DFT results

At the GGA-PBEsol level, GaN (wurtzite), Y content 16.7% of cation sites ((0001) film, 0% epitaxial strain, one Ga40Y8N48 SQS supercell) (remark: the same calculation in r2SCAN+rVV10 missed its lab check) shows an ordinary component of the high-frequency dielectric tensor, E ⊥ c of 6.27 and an optical dielectric constant along the c-axis of 6.40.
At the transition-state theory on optB88-vdW//r2SCAN+rVV10 level, bis(cyclopentadienyl)ruthenium adsorbed on a full inhibitor layer of butylphosphonic acid (bound by BuPO3H2 + OH* → PC4H10O3* + H2O; 3.4 per nm²) on amorphous SiO2 with 4.1 OH per nm² (1.45 nm² cell, gas at 10 Pa) (remark: not checked against measurements; one patch of a glass that a learned potential made; the slab has a lower form; with estimated vibrations) shows a log10 of the fractional coverage of physisorbed or chemisorbed intact molecules in equilibrium with the gas at 250 °C, not counting reactions of -3.3.